Calculated properties

| crystal | system | functional | remark | net Cu deposition per ALD cycle at 100 °C [atoms/nm²] | net Cu deposition per ALD cycle at 200 °C [atoms/nm²] | net Cu deposition per ALD cycle at 300 °C [atoms/nm²] |
|---|---|---|---|---|---|---|
| thermal ALD of Cu on Cu(111) from Cu(hfac)(cod), then CH3CH2I, then H2 | doses: 10 Pa for 2 s then 100 Pa for 10 s then 100 Pa for 10 s, with 5 s purges, cod: 1,5-cyclooctadiene, hfac: hexafluoroacetylacetonate | a mean-field microkinetic model on RPBE//rev-vdW-DF2 (worse than guessing on published processes) | this model missed its lab check; the precursor already loosens a ligand as it lands; the model has no sink for the precursor's carbon, so any that stays limits growth; no growth of Cu; that may be false, as this functional puts deposition too far uphill | 0.00 | 0.00 | -0.040 |